Simulation summary

crystal & case & functional & remark & adsorption energy of the reactant before it reacts (negative values mean binding) [eV] & reaction energy relative to the separated reactants [eV] \\
\hline
otherwise H-covered Si(110) & reaction AsH3(g) → AsH2* + H* (dissociative adsorption) at two top atoms that surface each other across a trough (bare Si and bare Si), 1.25 nm² cell & HSE06-D3(BJ)//r²SCAN+rVV10 & not checked against measurements & -0.37 & -2.81 \\